Calculations on an ordered alloy with Ag on 1 of 16 Cu sites in Cu (space group Fm-3m) (neutral Cu15Ag cell of symmetry Im-3m, in tension along [110], other stresses relaxed) with DFT-r2SCAN yield a true tensile stress at 1% strain of 1.34 GPa, a true tensile stress at 2.5% strain of 2.85 GPa, a true tensile stress at 5% strain of 4.41 GPa, a true tensile stress at 6.2% strain of 4.70 GPa, a true tensile stress at 7.5% strain of 4.79 GPa and a true tensile stress at 8.1% strain of 4.74 GPa.
Calculations on detachment of the C(CHCH3)CHCHCHCH ring from Rh(cyclo[C(CHCH3)CHCHCHCH])* on Rh(211), with both the ring and Rh remaining adsorbed with harmonic transition-state theory on r2SCAN+rVV10//rev-vdW-DF2 (remark: the same calculation in rev-vdW-DF2 missed its lab check on barriers; an adsorbate's ring lies on the surface, and has nearly left its metal; close to its periodic image, so may depend on the cell's size; the slab's lower magnetic state isn't used) yield a log10 of the forward rate constant in s⁻¹ at 200 °C of 8.1, a log10 of the forward rate constant in s⁻¹ at 300 °C of 8.9 and a log10 of the forward rate constant in s⁻¹ at 400 °C of 9.5.
Calculations on magnesium substituted for silicon at the (114)[1-10] symmetrical tilt grain boundary in C11b-structured WSi2 (one solute atom per 0.82 nm²) with RPBE (remark: not checked against measurements) yield a Δ(2γ_int) per solute atom in the Rice-Wang model, solute at its most stable site on either fracture surface (negative = embrittling) of -0.82 eV.
With rev-vdW-DF2, we obtain for the band of the antisymmetric Si-O stretch of O bonded to two Si (2 modes per cell) at the reacting site after the step O-H* + SiPh(OMe)3 → O-SiPh(OMe)2* + MeOH on (101) surface of α-cristobalite SiO2 with 4.9 Q³ silanols/nm² (1.6 nm² cell) (remark: such values missed their lab check in r2SCAN+rVV10; the product may have lower forms) a mean harmonic wavenumber weighted by IR intensity of 1119 cm-1.
Calculations on vanadium (V, which isn't a vacancy) on Al's site in CuAu-ordered GaAlAs2 (space group P-4m2) (an ordered alloy, with the pure elements as reservoirs) with rev-vdW-DF2 with HSE06 band edges (remark: not checked against measurements) yield a formation energy with the Fermi level at midgap of 1.65 eV and a most stable charge state with the Fermi level at midgap of 0.00 e.
Calculations on a Zn atom (bonded to 3 O; to 4 O without the defect; 1.84 Å from the defect) at an O vacancy with one H 2.5 Å away (charge -1; as H on metal; the missing O was bonded to 1 In and 3 Zn; the metals nearest to the vacant site are In at 1.6 Å, Zn at 1.8 Å, Zn at 1.8 Å, Zn at 2.1 Å and In at 3.4 Å) in amorphous indium zinc oxide with an atomic In:Zn ratio of 1:2 with DFT-r2SCAN (remark: not checked against measurements; a learned potential made the glass; it may ionize in a larger cell; metals trap two of the electrons, and in HSE06 such forms are almost never as stable as charge +1; without the cell's charged background, about 0.2 eV higher per unit of positive charge; with the core hole its sign may differ) yield a Zn 1s XPS binding energy shift (initial-state approximation) referenced to the mean of all Zn sites in the defect-free film of 0.72 eV and a defect-induced initial-state shift in the Zn 1s binding energy of the same atom of 0.70 eV.
With DFT-r2SCAN, we obtain for BeO (space group No. 186) (wurtzite structure, in tension along [10-10], other stresses relaxed) a smallest beryllium–oxygen separation at maximum stress between atoms that were neighbours at zero strain of 1.63 angstrom and a longest Be-O distance at maximum stress among pairs that are neighbours in the undeformed lattice of 1.86 angstrom.
With r2SCAN molecular dynamics, we obtain for the recoil ejection of Zn from the surface of bare zinc-blende ZnS(110) (kick along the outward normal to the Zn atom, which has 3 Zn-S bonds to the surface and lies 0.56 Å below the highest atom, 1.22 nm² cell at 0 K) (remark: not checked against measurements) a threshold recoil energy E_th of 7.22 eV and a threshold recoil energy / frozen-atom removal energy of 1.34.
Calculations on an O atom (bonded to 2 In and 1 Ga at 1.85 to 2.22 Å) in amorphous indium gallium oxide with an atomic In:Ga ratio of 1:1 (defect-free, quenched sample 8) with HSE06 on r2SCAN geometries (remark: such values missed their lab check; a learned potential made the glass) yield a C_Q (e²qQ/h) of ¹⁷O of 4.72 MHz.
Calculations on Be on Ga's site next to a vacancy of Ga in zinc-blende GaAs (space group F-43m) (net spin 0 μB at charge 0 and 1 μB at charge -1, in a metastable form at charge -1) with DFT-r2SCAN (remark: the same atoms are lower as another defect; the spin is unsure; may be a broken-symmetry spin state; from an extrapolated curve; such values missed their lab check) yield a lattice relaxation energy in charge state 0, starting from the relaxed structure of charge state -1 of 0.13 eV and a Huang–Rhys factor in charge state 0, starting from the geometry of charge state -1 of 14.
Calculations on an O vacancy near the interface of amorphous La2O3 on amorphous SiO2 (0.3 Å into the amorphous SiO2 from interface 1, total charge 0, reaction: the O vacancy + H2 → 2 H on its cations) with RPBE + transition-state theory with a kT/h prefactor (remark: one path at one site in one model; the H2 is bound to the site; not checked against measurements) yield a log10(k_rev/s⁻¹) with zero-point energy correction at 125 °C of 3.4 and a log10(k_rev/s⁻¹) with zero-point energy correction at 400 °C of 7.5.
With LAK on r2SCAN geometries, we obtain for an O vacancy (charge +1) in a-InGaZnO (In:Ga:Zn = 4:1:1) (remark: not checked against measurements; a learned potential made the glass; such forms are almost never the stable ones; most sites may ionize in a larger cell; some sites aren't minima in HSE06) a square root of the second central moment of the full In, Ga and H EPR hyperfine pattern (mean over 12 sites) of 236.6 mT, a total In, Ga and H hyperfine broadening of the ESR signal (1σ), lowest of 12 sites of 48.8 mT, a maximum standard deviation of the full EPR spectrum due to In, Ga and H hyperfine coupling among 12 sites of 662.3 mT and a 1σ spread among 12 sites in the standard deviation of the whole electron spin resonance pattern due to indium, gallium and hydrogen hyperfine splittings of 168.7 mT.
With DFT-HSE06, we obtain for interstitial Mn (Mn_i) in zincblende Si0.5Ge0.5 (space group No. 216) (an ordered alloy, charge +1, spin 2, about C3v symmetry, nucleus: Ge with 4 Si at 2.40 Å, 4.8 Å from the atom with the most spin) a N↑ − N↓ in the atom's Voronoi cell of 0.002 electrons, a N_s↑ − N_s↓ in the atom's PAW sphere of -0.003 electrons and a d contribution to the site's PAW-sphere spin magnetisation of 0.001 electrons.
With r2SCAN molecular dynamics, we obtain for a knocked-on gallium atom in GaN (space group No. 186) (wurtzite structure, bonded to 4 N, 192-atom cell at 0 K, kicked along [-0.7 1 -0.3 0.12], 50° from pointing at a bonded neighbour, on a line that passes 0.8 Å from the Ga atom 3.1 Å ahead) (remark: not checked against measurements) an E_d (any lasting lattice damage) of 34.2 eV and a displacement threshold energy E_d for creating a Frenkel pair of any atom of 34.2 eV.
With DFT-PBEsol, we obtain for the band of the Al-N stretch of NH bonded to Al and Hf (mixed with the bend of NH bonded to Al and Hf; twist of NH2 bonded to Al and Hf; one mode per cell) at the reacting site before the step N-H* + N-Hf(NH2)3* → (N)2Hf(NH2)2* + NH3 (earlier: HfCl4 binds at N-H and loses Cl as HCl, then NH3 replaces the grafted group's Cl with NH2, releasing HCl (three times)) on AlN(10-10) passivated with one NH2 group on every outermost Al and one H atom on every outermost N (0.9 nm² cell) (remark: not checked against measurements; another conformer than in r2SCAN+rVV10; rough, from few k-points) an infrared intensity per cell, sum of the two in-plane polarizations of 1.6 km/mol.
With r2SCAN on r2SCAN+rVV10 geometries, we obtain for intact adsorbed SiMe2(NMe2)2 on H_fcc/Ru(0001) at θ_H = 1 (coverage 0.99 per nm²) (remark: at best metastable, as a reacted form is lower) a work function (WF) of the surface with the adsorbed species of 4.18 eV.